First-principles data

NiSi, (001) film, about 11 Å thick, with Co for the outermost Ni by PBEsol -> workfunction 4.54 eV
Ga4AsP3 (P-43m) by PET-OMAD-S (machine-learned potential) -> mean atomic volume 20.7 Å³/atom
FeCu<sub>4</sub>Al<sub>5</sub> (P4/mmm), Ni<sub>Fe</sub>, 1 out of 4 by PBEsol -> cell length a 2.888 Å, lattice constant c 15.09 Å, avg. dopant–NN distance (8 neighbors) 2.461 Å, volumetric strain based on volume per atom 0.192 %
CoNiAl<sub>2</sub>(110) (P4/mmm), 10.2 Å thick by PBE -> nearest-neighbor distance averaged over all atoms 2.441 Å, height difference between the highest and lowest nuclei in the film 8.344 Å, minimum atomic pair distance r<sub>min</sub> 2.388 Å
1T-LiTiS<sub>2</sub>(10-10) (P-3m1), 11.7 Å thick by PBEsol -> N(E) within ~0.2 eV of E<sub>F</sub> 0.366 states/eV per atom
GdCo4Ni (Cmmm) by PBEsol -> net magnetic moment μ 2.14 Bohr magnetons per atom
Sn<sub>2</sub>Si<sub>4</sub>CGe<sub>5</sub> (P1), Bi<sub>Sn</sub> (site 1 of 2), 1 out of 4 by PBE -> ΔE<sub>sub</sub> 0.89 eV
BaSeS(010) (Cc), 4.9 Å thick by PBE -> computed E<sub>g</sub> (direct) 1.716 eV
HfTiO4 (Pmn21), (100) surface, 3.9 Å film by HSE06 -> computed band-gap energy 5.90 eV [expt.: HfTiO4 (orthorhombic, Pbcn): optical gap = 3.42 eV (nanostructure, nanocrystalline sputtered film, allowed indirect transition, optical transmission)]
zinc-blende GaN by PBEsol -> computed band-gap energy 1.70 eV [expt.: band gap = 3.3 eV (zincblende, 0 K)]
Pd<sub>2</sub>Pt<sub>2</sub>SiGe<sub>3</sub> (Pm) by PBEsol -> ΔE<sub>f</sub> -0.54 eV/atom
cuprite (Cu<sub>2</sub>O), (111) face, 9.8 Å thick by HSE06 -> computed band-gap energy 1.93 eV [expt.: bulk Cu2O (Pn-3m): band gap = 2.1 eV (direct)]
Na2HgSn (F-43m), neutral Sn vacancy, 32-atom cell, from the pure elements by PBEsol -> formation enthalpy 0.70 eV
HfSnS<sub>2</sub>Se<sub>2</sub> (P3m1), Sb<sub>S</sub> (next to 3 Hf), 1 out of 8 by PBE+D3(BJ) -> ΔE<sub>sub</sub> 3.06 eV
CoRhAl(11-20) (P3m1), 5.4 Å thick by revPBE -> N(E) within ~0.2 eV of E<sub>F</sub> 1.235 states/eV per atom, spin polarization ratio near the Fermi energy -52.58 %, largest on-site spin moment 1.616 Bohr magnetons
NbWSe<sub>3</sub>Te (P3m1) by PBE (remark: doubtful) -> N(E) within ~0.4 eV of E<sub>F</sub> 0.458 states/eV per atom